MoCo3Ni8 (R-3m), (0001)-oriented surface, slab: large by RPBE → RPBE-calculated oxygen adsorption energy ΔE_O* 0.35 eV
HgZn2Ge3I12 (Pm) by HSE → calculated direct band gap 2.21 eV, bandgap calculated with spin–orbit coupling (SOC) 1.58 eV
scheelite LiYF4 by G0W0@r²SCAN → minimum direct band gap Eg (G0W0 on r2SCAN) 12.62 eV, direct QP gap minus fundamental QP gap (G_0W_0 from r2SCAN) 0.03 eV [observed: band gap = 10.3 eV (scheelite, single crystal)]
TlHo2(AsO4)3 (I41/a) by r²SCAN+rVV10 → average electron effective mass 0.44 m_e